Calculations on Mn substituting for Rh in VRh3 [Pm-3m] (1 in 24) with MACE-MPA-0 (machine-learned potential) yield a substitution energy of 0.21 eV.